wurtzite gallium(III) nitride (P63mc, hexagonal), Ti at an interstitial site (Ti_i), charge +1, spin 3/2, about C3v symmetry, nucleus: Ga with 4 N at 1.92 to 1.95 Å, 4.08 Å from the atom with the most spin, mean of 3 alike
functional: PBEsol on HSE06 geometries
remark: the ground state is unsure; the isotropic part lacks core polarization
isotropic hyperfine parameter a(⁶⁹Ga): -0.45 MHz
axial hyperfine coupling constant b of ⁶⁹Ga (with A∥ = a + 2b): -0.53 MHz

beta-gallium(III) oxide, Mg incorporated on the Ga sublattice (MgGa), charge 0, spin 1/2, on the Ga site with 6 O at a mean 2.00 Å, about C1 symmetry, nucleus: Ga with 4 O at 1.81 to 1.86 Å, 3.29 Å from the atom with the most spin
functional: DD-PBE0 on HSE06 geometries
remark: the isotropic part lacks core polarization
isotropic hyperfine parameter a(⁶⁹Ga): -5.44 MHz
axial hyperfine coupling constant b of ⁶⁹Ga (with A∥ = a + 2b): 0.50 MHz

IGZO (P2/m, monoclinic), W-vacancy pair (WIn–VIn), Ga and Zn ordered in rows, charge +2, spin 1, on the In site with 6 O at a mean 2.19 Å and the In site with 6 O at a mean 2.19 Å, about C2 symmetry, nucleus: Ga with 5 O at 1.87 to 2.21 Å, 3.83 Å from the atom with the most spin, mean of 2 alike
functional: PBEsol on HSE06 geometries
remark: the isotropic part lacks core polarization
isotropic hyperfine parameter a(⁶⁹Ga): -7.13 MHz
axial hyperfine coupling constant b of ⁶⁹Ga (with A∥ = a + 2b): 0.08 MHz

zinc-blende gallium(III) phosphide (F-43m, cubic), Ga vacancy defect (VGa), charge -2, spin 1/2, about C3v symmetry, nucleus: Ga with 4 P at 2.36 to 2.37 Å, 5.93 Å from the atom with the most spin, mean of 3 alike
functional: r²SCAN on HSE06 geometries
remark: the isotropic part lacks core polarization; in a test radical the isotropic part was over 25% off the all-electron value
isotropic hyperfine parameter a(⁶⁹Ga): 7.42 MHz
axial hyperfine coupling constant b of ⁶⁹Ga (with A∥ = a + 2b): 2.36 MHz